We ran transition-state theory on optB88-vdW//r2SCAN+rVV10 (no better than guessing on published processes) on the initial uptake of bis(ethylcyclopentadienyl)ruthenium after the inhibitor (dimethylamino)trimethylsilane (100 Pa; a layer with a one-molecule gap in each cell wherever it stays, which leaves SiOCH with none) on amorphous WO3 with 4.1 OH per nm² (a model of tungsten's native oxide) versus methylated amorphous SiO2 (a model of SiOCH), with 2.8 Si-CH3 and 1.4 OH per nm² (precursor partial pressure 10 Pa) (remark: r2SCAN+rVV10 missed its lab check on sticking probabilities; first steps on ideal surfaces, not a film's selectivity; one patch of a glass that a learned potential made; the slab may have a lower form; this approach missed its lab check on selectivity; uptake on SiOCH may be too high; uptake on oxidised W may be too low) and found that its log10 of the uptake rate on oxidised W over that on SiOCH (250 °C) is -6.6 and its log10 of the uptake rate on oxidised W over that on SiOCH (350 °C) is -6.4.